TiN(111) having a complete layer of O at the next N positions with H on one O in three, as against amorphous SiO2 with 4.1 OH/nm², initial uptake of (cyclopentadienyl)trimethoxohafnium with no inhibitor, precursor supplied at 10 Pa; transition-state theory on optB88-vdW//r²SCAN+rVV10 (no better than guessing on published processes) (remark: r2SCAN+rVV10 missed its lab check on sticking probabilities; first steps on ideal surfaces, not a film's selectivity; one patch of a glass that a learned potential made; the slab has a lower form; this approach missed its lab check on selectivity; uptake on oxidised TiN may be too high); lg of the uptake rate on surface-oxidised TiN relative to that on SiO2, at 150 °C: 0.0; lg of the uptake rate on surface-oxidised TiN relative to that on SiO2, at 250 °C: 0.0; lg of the uptake rate on surface-oxidised TiN relative to that on SiO2, at 350 °C: 0.1